{"compound": "amorphous HfO2 with 6.7 F per nm²", "system": "C atom (bonded to 3 H and In, and to Hf of the surface) of intact adsorbed InMe3, coverage 0.84 per nm²", "method": "r2SCAN ΔSCF on r2SCAN+rVV10 geometries", "remark": "not checked against measurements; one small patch, and a learned potential made the glass; the surface is metastable, as it has a lower form", "shift in carbon 1s binding energy from that of carbon bonded to 3 H and In in trimethylindium vapour [eV]": -0.12, "C 1s ΔE_i, initial-state part, relative to C bonded to 3 H and In in gaseous TMIn [eV]": 1.14, "final-state contribution to the C 1s core-level shift vs. C bonded to 3 H and In in gas-phase InMe3 [eV]": -1.26}
{"compound": "aqueous cleavage of the In-O bond of In(OH)2(H2O)-OZn(OH)(H2O)2 (a cluster model of an oxide of In, Ga, Zn or Sn, such as IGZO or ITO) by acid hydrolysis with H3O⁺", "system": "3 further explicit waters, etchant at 1 mol/L, hydrolysis", "method": "LC-ωPBE-D3(BJ)/SMD//B3LYP-D4", "remark": "this method missed its lab check; includes the metal's uptake of water; the metal may hold too few waters; forms with a further bridge, which can be much lower, were left out", "Gibbs free energy of the reactant complex relative to the separated reactants at 25 °C [kJ mol⁻¹]": -42.9, "free energy of the activated complex relative to the isolated reactants, In-O rupture and H transfer, 25 °C [kJ mol⁻¹]": -9.2, "Gibbs energy ΔG of the post-reactive complex relative to the reactants at infinite separation (25 °C) [kJ mol⁻¹]": -35.2}
{"compound": "the gas-phase ligand exchange Ti(N(CH3)2)2Cl2 + Al(CH3)3 → Ti(N(CH3)2)2(CH3)Cl + Al(CH3)2Cl", "method": "ωB97X-D3(BJ)", "ΔS_TS (298 K, 1 bar, singlet, step 1 of 2, vs. separated reactants) [J/(mol K)]": -208.4, "ZPE correction to the TS enthalpy relative to the isolated reactants (singlet surface, step 1 of 2) [kJ mol⁻¹]": 7.4}
{"compound": "hydroxyl-covered anatase TiO₂(001) with a terminal OH density of 4.7 × 10¹⁴ cm⁻²", "system": "surface Ti atom (bonded to 4 O, and to O of the adsorbate; 1.5 Å below the adsorbate-free surface's top heavy atom) beside the adsorbed product of the step OH* + MeOH → OMe* + H2O, coverage 0.78 per nm²", "method": "HSE06 ΔSCF on r2SCAN+rVV10 geometries", "remark": "the real surface's full reconstruction is left out; its calibration, in a metal, may not carry over; the product may have lower forms; less sure for a transition metal in a compound", "Ti 2p3/2 BE (vs. E_vac of the adsorbate-free surface, one-point calibration to experiment) [eV]": 463.41}
{"compound": "reaction Al(C₂H₅)(acac)* → Al(C₂H₅)* + acac* on Al-terminated NiAl(100)", "system": "acac: acetylacetonate", "method": "harmonic transition-state theory on rev-vdW-DF2", "remark": "this method missed its lab check on barriers; the saddle has no imaginary mode on a rigid slab", "log₁₀ of the forward rate constant k_f (s⁻¹) at 200 °C": 3.5, "log₁₀ of the forward rate constant k_f (s⁻¹) at 300 °C": 5.3, "log₁₀ of the forward rate constant k_f (s⁻¹) at 400 °C": 6.6, "log10 of the reverse rate constant in s⁻¹ at 300 °C, per site at unit coverages": 5.4}
{"compound": "180°-rotated ZnCl₂ homobilayer of CdI₂ type in the AbC AcB stacking", "system": "sites lettered from the bottom, anions in capitals", "method": "HSE06 on r2SCAN+rVV10 geometries", "remark": "not checked against measurements", "VB maximum at 0.22 of the Γ-to-M segment (upper vacuum level set to zero) [eV]": -8.752, "VBM weight on layer 1 from the bottom [%]": 48, "VBM weight on layer 2 from the bottom [%]": 52, "conduction band minimum at Γ relative to the top vacuum level [eV]": -2.720, "layer-resolved CBM weight (layer 1, numbered bottom to top) [%]": 50, "layer-resolved CBM weight (layer 2, numbered bottom to top) [%]": 50}
{"compound": "Cu at a Mo site of the coincidence interface joining the (110) face of tetragonal MoSi₂ to the (0001) face of β-Si₃N₄", "system": "one solute atom per 0.53 nm², matched at 3:1 surface cells, rotated by 29.9°, Si3N4 strained by 3.1% and 2.8%", "method": "RPBE", "remark": "the same calculation in r2SCAN missed its lab check; an idealized interface, with no sites tried inside the Si3N4; the fracture surfaces are metastable; includes a transfer of charge that parted faces wouldn't have", "Rice-Wang ΔW_sep per solute, solute retained on the cleaved Si₃N₄ surface (< 0 embrittling) [eV]": 1.99}
{"compound": "gas-phase dissociative ionization e⁻ + AlCl2(NHtBu) → AlCl(NHtBu) + Cl⁺ + 2 e⁻", "method": "CCSD(T)//ωB97X-D3(BJ)", "remark": "not checked against measurements", "thermodynamic threshold (T = 0 K) [eV]": 17.98}
{"compound": "cyclo[CCHCHCHCH] on the Al/Cu-terminated η2-CuAl(001) surface (b < c < a setting)", "method": "optB88-vdW//rev-vdW-DF2", "remark": "the same calculation in rev-vdW-DF2 missed its lab check", "E_f (vs. CH₄(g), H₂(g)) [eV]": 4.94}
{"compound": "a-InZnO (In:Zn = 1:3)", "system": "O atom (bonded to 1 In and 3 Zn at 1.94 to 2.15 Å), defect-free, quenched sample 6", "method": "r2SCAN", "remark": "such values missed their lab check; a learned potential made the glass", "¹⁷O QCC (C_Q) [MHz]": -2.15, "EFG asymmetry parameter η": 0.80}
{"compound": "a-GaZnO (Ga:Zn = 5:1)", "system": "Ga atom (bonded to 4 O at 1.81 to 1.88 Å), defect-free, quenched sample 8", "method": "HSE06 on r2SCAN geometries", "remark": "such values missed their lab check; a learned potential made the glass; the sign means little, as η is near 1", "⁷¹Ga quadrupolar coupling constant C_Q [MHz]": 10.3}
{"compound": "single Hf adatom at a close-packed step of Al(100)", "method": "r2SCAN+rVV10", "remark": "this method missed its lab check on metal adatoms; the adatom is metastable, as it's lower once it enters or rearranges the surface", "ΔE_ads at the bottom of the step, from the free atom (negative for exothermic adsorption) [eV]": -5.254}
{"compound": "AlSb (F-43m) with C on 6.25% of the Al sites (1.1×10²¹ cm⁻³)", "system": "periodic array of neutral dopants, at the undoped r2SCAN+rVV10 lattice, no spin-orbit coupling", "method": "LAK on r2SCAN geometries", "remark": "not checked against measurements", "theoretical majority-spin in-gap impurity band centroid above the valence band edge [eV]": 0.67, "theoretical lower edge of the majority-spin in-gap impurity band relative to the VBM [eV]": 0.28, "theoretical top of the majority-spin in-gap impurity band relative to the VBM [eV]": 0.77, "degree of filling of the spin-majority impurity band in the forbidden gap [%]": 94, "C character of the majority-spin in-gap impurity band [%]": 16, "contribution of the atoms neighboring C to the majority-spin in-gap impurity band [%]": 51}
{"compound": "decomposition of CH₃O* into CH₃* and O* over Si/Ti-terminated TiSi₂(131) in the C54 phase (lattice constants ordered a < b < c)", "method": "rev-vdW-DF2", "remark": "not checked against measurements", "Δ_rE for separately adsorbed species [eV]": -1.11}
{"compound": "single Bi atom adsorbed on Ru(101̄0)", "method": "PBEsol", "d_min(adatom–Ru) at the saddle point of the lowest-energy hopping path [Å]": 2.60, "adatom z coordinate at the saddle point of the easiest hop, with the clean surface's topmost atom at z = 0 [Å]": 1.78, "q_Bader(TS), lowest-barrier hop [e]": 0.23, "absolute value of the Hirshfeld-projected spin moment on the adatom, easiest-hop TS [μB]": 0.00}
{"compound": "a-InGaZnO₄ (6.9 OH/nm²)", "system": "band of the Si-O stretch of O bonded to Ga and Si (one mode per cell) at the reacting site after the step O-SiH2(NHtBu)* + H2O → O-SiH2(OH)* + tBuNH2 (earlier: SiH2(NHtBu)2 binds at O-H and loses NHtBu as tBuNH2), 1.2 nm² cell", "method": "PBEsol", "remark": "not checked against measurements; one small patch, and a learned potential made the glass; the product may have lower forms", "infrared intensity per cell for polarization perpendicular to the surface [km/mol]": 1.7}
{"compound": "Al–As bond cleavage in Al(OH)₂(H₂O)-AsH₂ (a cluster model of AlAs) by HF in aqueous solution", "system": "3 further explicit waters, etchant at 1 mol/L, a path on which the metal first binds the new group", "method": "LC-ωPBE-D3(BJ)/SMD//B3LYP-D4", "remark": "this method missed its lab check; includes the metal's uptake of water; the metal may hold too few waters", "Gibbs free energy of the reactant complex relative to the separated reactants at 25 °C [kJ mol⁻¹]": -14.6, "free energy of activation from the separated reactants to the first transition state at 25 °C (Al–F bond formation with 2 hydrogen transfers) [kJ mol⁻¹]": 18.2, "ΔG of the first intermediate (bond unbroken, new non-aqua ligand on the metal) vs. separated reactants at 25 °C [kJ mol⁻¹]": -46.4, "free energy of the second transition state (2 hydrogen transfers) with respect to the isolated reactants at 25 °C [kJ mol⁻¹]": -2.0, "G_rel of intermediate 2 after coordination of a new non-water ligand to the metal and before bond cleavage (25 °C, reference: separated reactants) [kJ mol⁻¹]": -64.5, "ΔG(TS3, Al–As cleavage) vs. separated reactants at 25 °C [kJ mol⁻¹]": -59.0}
{"compound": "Al(C2H5)3 adsorbed on Al-terminated RuAl(100) precovered with 1.9 dmbd per nm²", "system": "1.61 nm² cell, dmbd: 2,3-dimethylbutadiene", "method": "r2SCAN+rVV10//rev-vdW-DF2", "remark": "the same calculation in rev-vdW-DF2 missed its lab check on clean surfaces", "energy of adsorption (negative = exothermic) [eV]": -1.20}
{"compound": "a-GaZnO (Ga:Zn = 1:1)", "system": "O atom (of a hydroxyl; neighbours Ga at 1.90 Å (which has 5 O), Zn at 2.02 Å (4 O); H at 0.973 Å; 0.97 Å from the defect) at interstitial H (charge +1; as a hydroxyl; nearest metals Ga at 2.4 Å, Ga at 2.4 Å, Zn at 2.5 Å, Zn at 2.6 Å and Zn at 2.9 Å)", "method": "r2SCAN with a full core hole", "remark": "such values missed their lab check; a learned potential made the glass", "E_onset(with defect) − E_onset(without defect) for the same atom's O K-edge absorption [eV]": 1.70, "E_centroid(with defect) − E_centroid(without defect) for the same atom's O K-edge absorption [eV]": 0.63}
{"compound": "H interstitial in amorphous SnO₂", "system": "156-atom sample no. 4", "method": "HISS + transition-state theory with r2SCAN prefactors", "remark": "a learned potential made the glass; the activation energy is too high, to judge by measurements on In-Ga-Zn oxides", "log10 of the defect diffusivity in cm²/s, charge +1, 100 °C": -17.7, "log10 of the defect diffusivity in cm²/s, charge +1, 200 °C": -14.4, "log10 of the defect diffusivity in cm²/s, charge +1, 300 °C": -12.3, "log10 of the defect diffusivity in cm²/s, charge +1, 400 °C": -10.9}
{"compound": "intermediate 3 for the H₃PO₄-mediated scission of the Zr–O bond in Zr(OH)₃–OZr(OH)₃ (model cluster for ZrO₂) in water", "system": "2 further explicit waters, etchant at 1 mol/L, a path on which the metal first binds the new group; at this point: with the bond whole and a new group other than water on the metal", "method": "B3LYP-D4/C-PCM", "interatomic distance r(Zr-O) for the bond to the departing group [Å]": 2.171}
{"compound": "luzonite Ga₃AlAs₄", "system": "point defect Na_Ga, an ordered alloy", "method": "DD-RSH-CAM", "distance between Na and its nearest neighbor As in the 0 charge state [Å]": 2.70, "Na displacement from the ideal lattice site, charge state 0 [Å]": 0.42, "distance between Na and its nearest neighbor As in the -1 charge state [Å]": 2.64, "Na displacement from the ideal lattice site, charge state -1 [Å]": 0.39, "distance between Na and its nearest neighbor As in the -2 charge state [Å]": 2.61, "Na displacement from the ideal lattice site, charge state -2 [Å]": 0.04}
{"compound": "gaseous Ni(OH)(dmap)", "system": "name: (1-dimethylamino-2-propoxo)(hydroxo)nickel", "method": "ωB97M-V//ωB97X-D3(BJ)", "remark": "not checked against measurements; spin-contaminated", "IP_vert [eV]": 8.62}
{"compound": "HfO₂/SiO₂ on s-Si₀.₇₅Ge₀.₂₅(001) (pseudomorphic to Si)", "system": "O atom (bonded to 3 Si at 1.77 to 1.89 Å; 2.3 Å from the defect's centre; 1.9 Å into the amorphous SiO2 from the Si0.75Ge0.25/SiO2 interface at the channel's upper face) at a Si dangling bond (backed by one Ge, one O and one Si) with added S (charge +1; at the Si0.75Ge0.25/SiO2 interface at the channel's upper face) in a stack", "method": "r2SCAN ΔSCF on HSE06 geometries", "remark": "atoms' shifts narrowly missed their lab check; one small model of the interface; the alloy is an ordered stand-in; the defect has rebonded away from its first site", "O 1s core-level shift relative to the mean binding energy inside the defect-free amorphous SiO₂ on the channel's upper face [eV]": 1.56}